{"formula": "silver antimonate", "sg": "C2/m", "xc": "HSE06", "calculated maximum bandgap in the neighbourhood of the Fermi energy [eV]": 1.911, "calculated HOMO-LUMO gap [eV]": 1.911, "measured": "AgSbO3 (phase not stated): band gap = 2.58 eV"}
{"formula": "CdAg2SiTe4 (1 0 0)", "sg": "I-42m", "case": "6.3 Å film", "xc": "PBEsol", "γ_surf [J m⁻²]": 0.22}
{"formula": "In4Y3", "sg": "R-3", "case": "neutral boron interstitial defect (B_i), 28-atom cell, Y-rich", "xc": "r²SCAN+SOC", "remark": "doubtful: it includes the strain energy of another functional's geometry", "formation enthalpy [eV]": 1.22}
{"formula": "In4PdY5 (1 1 0)", "sg": "P4/mmm", "case": "9.9 Å film", "xc": "HISS", "calculated band gap [eV]": 0.00}
{"formula": "Zn5PdSr2", "sg": "P21/m", "case": "gallium on the zinc site (Ga_Zn) (3-fold site), 1 in 20", "xc": "MACE-MPA-0 (machine-learned potential)", "substitutional energy [eV]": -0.32}
{"formula": "cubic AlNaCs2F6 (1 1 0)", "sg": "Fm-3m", "case": "6.1 Å film", "xc": "PBEsol+D3", "remark": "doubtful: it includes the strain energy of another functional's geometry", "γ_surf [J m⁻²]": 0.58}
{"formula": "TaCa2Na3O6 (0 0 1)", "sg": "Fddd", "case": "9.8 Å film", "xc": "PET-MAD-S 1.6 (machine-learned potential)", "γ_surf [J m⁻²]": 1.13}
{"formula": "GaIr3Sc2 (10-10)", "sg": "P-3m1", "case": "11.5 Å film", "xc": "HSE06", "density of states within about 0.2 eV of the Fermi energy [states/eV per atom]": 0.343}